1. BaZnTe₂O₇ [Ama2, no. 40], absolute temperature 600 K: DFT (r2SCAN) lattice thermal conductivity κ_L in the a direction 2.6 W/m·K, κ_L,b 1.0 W/m·K, LTC along the c-axis 1.9 W/m·K
2. BiGaO3 [Pcca], at 600 K: DFT (r2SCAN) lattice thermal conductivity κ_L in the a direction 2.3 W/m·K, κ_L,b 1.7 W/m·K, LTC along the c-axis 1.2 W/m·K
3. Zn3Al2S6 [R3], at 300 K: DFT (r2SCAN) lattice contribution to the thermal conductivity 11 W/m·K, lattice thermal conductivity κ_l in the absence of isotopic disorder 12 W/m·K, lattice contribution to the thermal conductivity with 100 nm grains 4.2 W/m·K, lattice thermal diffusivity (D_lat) 6.4 mm²/s, C_V 1.75 MJ/(m³ K), anharmonic linewidth/frequency (heat-capacity-weighted, %) 1.2
4. Zr₂Pt₂AlSb [I4̄2d, no. 122], absolute temperature 600 K: DFT (r2SCAN) lattice contribution to the thermal conductivity 6.0 W/m·K, lattice thermal conductivity κ_l in the absence of isotopic disorder 6.0 W/m·K, lattice contribution to the thermal conductivity with 100 nm grains 3.7 W/m·K, lattice thermal diffusivity (D_lat) 3.0 mm²/s, C_V 1.96 MJ/(m³ K), anharmonic linewidth/frequency (heat-capacity-weighted, %) 1.2
5. Sr₂Bi₂O₂Te₃ [C2/m, no. 12], absolute temperature 600 K: r²SCAN+rVV10 lattice contribution to the thermal conductivity 0.82 W/m·K, lattice thermal conductivity κ_l in the absence of isotopic disorder 0.82 W/m·K, lattice contribution to the thermal conductivity with 100 nm grains 0.73 W/m·K, lattice thermal diffusivity (D_lat) 0.56 mm²/s, C_V 1.46 MJ/(m³ K), anharmonic linewidth/frequency (heat-capacity-weighted, %) 4.5
6. K₂ThSeS₂ [C2/m, no. 12], absolute temperature 300 K: r²SCAN+rVV10 lattice contribution to the thermal conductivity 1.6 W/m·K, lattice thermal conductivity κ_l in the absence of isotopic disorder 1.6 W/m·K, lattice contribution to the thermal conductivity with 100 nm grains 1.3 W/m·K, lattice thermal diffusivity (D_lat) 1.2 mm²/s, C_V 1.32 MJ/(m³ K), anharmonic linewidth/frequency (heat-capacity-weighted, %) 2.5
7. rhombohedral LaGaO3 [R-3c], at 300 K: DFT (r2SCAN) lattice thermal conductivity κ_L in the a direction 3.1 W/m·K, κ_L,b 3.1 W/m·K, LTC along the c-axis 4.0 W/m·K
8. Fr₂Ti₂O₅ [C2/m, no. 12], absolute temperature 300 K: r²SCAN+U lattice thermal conductivity κ_L in the a direction 2.9 W/m·K, κ_L,b 3.8 W/m·K, LTC along the c-axis 1.4 W/m·K
9. Sc2Se3 [C2/m], at 300 K: DFT (r2SCAN) lattice thermal conductivity κ_L in the a direction 4.8 W/m·K, κ_L,b 4.4 W/m·K, LTC along the c-axis 3.9 W/m·K
10. Sr₃As₄ [Fdd2, no. 43], absolute temperature 300 K: r²SCAN+rVV10 lattice contribution to the thermal conductivity 1.8 W/m·K, lattice thermal conductivity κ_l in the absence of isotopic disorder 1.8 W/m·K, lattice contribution to the thermal conductivity with 100 nm grains 1.3 W/m·K, lattice thermal diffusivity (D_lat) 1.3 mm²/s, C_V 1.41 MJ/(m³ K), anharmonic linewidth/frequency (heat-capacity-weighted, %) 1.6
11. paraelectric antimony sulfoiodide [Pnma, no. 62], absolute temperature 300 K: r²SCAN+rVV10 lattice thermal conductivity κ_L in the a direction 0.51 W/m·K, κ_L,b 3.4 W/m·K, LTC along the c-axis 0.61 W/m·K
12. Nd2O2Te [I4/mmm], at 600 K: DFT (r2SCAN) lattice contribution to the thermal conductivity 3.3 W/m·K, lattice thermal conductivity κ_l in the absence of isotopic disorder 3.3 W/m·K, lattice contribution to the thermal conductivity with 100 nm grains 2.8 W/m·K, lattice thermal diffusivity (D_lat) 1.8 mm²/s, C_V 1.87 MJ/(m³ K), anharmonic linewidth/frequency (heat-capacity-weighted, %) 3.1
13. K₂Ag₂GeS₄ [Fddd, no. 70], absolute temperature 300 K: DFT (r2SCAN) lattice contribution to the thermal conductivity 0.62 W/m·K, lattice thermal conductivity κ_l in the absence of isotopic disorder 0.62 W/m·K, lattice contribution to the thermal conductivity with 100 nm grains 0.54 W/m·K, lattice thermal diffusivity (D_lat) 0.40 mm²/s, C_V 1.54 MJ/(m³ K), anharmonic linewidth/frequency (heat-capacity-weighted, %) 5.9
14. high-pressure δ-vanadium pentoxide, absolute temperature 600 K: DFT (r2SCAN) lattice contribution to the thermal conductivity 3.9 W/m·K, lattice thermal conductivity κ_l in the absence of isotopic disorder 3.9 W/m·K, lattice contribution to the thermal conductivity with 100 nm grains 3.5 W/m·K, lattice thermal diffusivity (D_lat) 1.1 mm²/s, C_V 3.66 MJ/(m³ K), anharmonic linewidth/frequency (heat-capacity-weighted, %) 5.0
15. Cd2Sn2AsP3 [C2], at 600 K: r²SCAN+rVV10 lattice thermal conductivity κ_L in the a direction 5.2 W/m·K, κ_L,b 4.7 W/m·K, LTC along the c-axis 5.2 W/m·K
16. clinopyroxene magnesium metagermanate, absolute temperature 300 K: DFT (r2SCAN) lattice thermal conductivity κ_L in the a direction 11 W/m·K, κ_L,b 9.8 W/m·K, LTC along the c-axis 17 W/m·K
17. α-PbO2-type SnO2 [Pbcn], at 300 K: DFT (r2SCAN) lattice contribution to the thermal conductivity 28 W/m·K, lattice thermal conductivity κ_l in the absence of isotopic disorder 29 W/m·K, lattice contribution to the thermal conductivity with 100 nm grains 14 W/m·K, lattice thermal diffusivity (D_lat) 11 mm²/s, C_V 2.58 MJ/(m³ K), anharmonic linewidth/frequency (heat-capacity-weighted, %) 0.70 [lab value: SnO2 (P42/mnm): thermal conductivity = 0.295 W/(cm K) (ceramic, 314.6 K, 98 wt% SnO2, bulk density 6.62 g/cm3)]
18. NiTiF₆ [R3̄, no. 148], absolute temperature 600 K: r²SCAN+U lattice thermal conductivity κ_L in the a direction 2.8 W/m·K, κ_L,b 2.8 W/m·K, LTC along the c-axis 3.9 W/m·K
19. Dy3WO6(BO3) [P63], at 300 K: DFT (r2SCAN) lattice thermal conductivity κ_L in the a direction 2.4 W/m·K, κ_L,b 2.4 W/m·K, LTC along the c-axis 3.3 W/m·K
20. 6H-silicon carbide [P6₃mc, no. 186], absolute temperature 600 K: DFT (r2SCAN) lattice thermal conductivity κ_L in the a direction 160 W/m·K, κ_L,b 160 W/m·K, LTC along the c-axis 100 W/m·K
21. Sr2Bi2O5 [Pnma], at 300 K: DFT (r2SCAN) lattice contribution to the thermal conductivity 3.0 W/m·K, lattice thermal conductivity κ_l in the absence of isotopic disorder 3.0 W/m·K, lattice contribution to the thermal conductivity with 100 nm grains 2.0 W/m·K, lattice thermal diffusivity (D_lat) 1.6 mm²/s, C_V 1.87 MJ/(m³ K), anharmonic linewidth/frequency (heat-capacity-weighted, %) 3.0
22. boron subarsenide [R3̄m, no. 166], absolute temperature 600 K: DFT (r2SCAN) lattice thermal conductivity κ_L in the a direction 50 W/m·K, κ_L,b 50 W/m·K, LTC along the c-axis 41 W/m·K
23. Sr₃Mn₂FeO₉ [P3̄m1, no. 164], absolute temperature 600 K: r²SCAN+U (remark: metallic, and in good metals electrons carry most of the heat; the lattice part leaves out scattering by electrons, so may be too high) lattice thermal conductivity κ_L in the a direction 3.2 W/m·K, κ_L,b 3.2 W/m·K, LTC along the c-axis 3.0 W/m·K
24. LaBiO₄ [P2₁/c, no. 14], absolute temperature 300 K: DFT (r2SCAN) lattice thermal conductivity κ_L in the a direction 2.8 W/m·K, κ_L,b 4.2 W/m·K, LTC along the c-axis 4.8 W/m·K